With HSE06, we obtain for YSbSe3 (#160) a calculated least direct gap of 1.29 eV and a calculated band gap with spin-orbit coupling of 1.06 eV.
Calculations on tetragonal inverse spinel Zn2GeO4 with HSE06 yield a calculated least direct gap of 3.75 eV, a calculated band gap with spin-orbit coupling of 3.72 eV, a density of 6.09 g/cm³ and an energy above competing phases of 25 meV/atom. As measured, Zn2GeO4 (R-3) has a band gap of 4.68 eV and a density of 4.823 g/cm³.
Calculations on Li2ZnSnTe4 (#121) with HSE06+D3 yield a calculated least direct gap of 1.53 eV, a calculated band gap with spin-orbit coupling of 1.15 eV, a density of 5.08 g/cm³ and an energy above competing phases of 37 meV/atom.
With HSE06, we obtain for Rb2SiS3 (#12) a calculated least direct gap of 3.99 eV.
With HSE06+D3, we obtain for BSe (C2/m) a calculated least direct gap of 2.98 eV, a calculated band gap with spin-orbit coupling of 2.87 eV, a density of 4.73 g/cm³ and an energy above competing phases of -85 meV/atom.
With r2SCAN+U, we obtain for LiFeSi4O10 (#13) a calculated least direct gap of 3.75 eV.
With HSE06, we obtain for Ca7V3N9 (P21/m) a calculated least direct gap of 1.23 eV.
Calculations on pyrochlore Tl2Mn2O7 with HSE06 yield a calculated least direct gap of 1.79 eV.